Calculated properties

Calculations on GaIrS3 [P21/m] with r²SCAN+rVV10 yield an avg. Bader charge (Ga) of 1.23 e, an avg. Bader charge (Ir) of 0.62 e and an avg. Bader charge (S) of -0.62 e.